First-principles data

compound  symmetry  case  theory  mean distance to the nearest neighbour [Å]  shortest distance from Nb to its first shell of neighbours [Å]  longest distance from Nb to its first shell of neighbours [Å]
orthorhombic Nb3GaN  Cmcm  +1.6% biaxial (001) strain at constant perpendicular cell length  r2SCAN  2.289  2.143  2.235